Simulation summary

Task: estimate the r2SCAN+DMFT at 600 K result for beta-pyrochlore CsW$_{2}$O$_{6}$.
Answer: sensitivity of the electrical resistivity to a factor-of-ten decrease in the assumed scattering rate 34 % and paramagnetic-state electron thermal conductivity at 600 K from dynamical mean-field theory 1.5 W m-1 K-1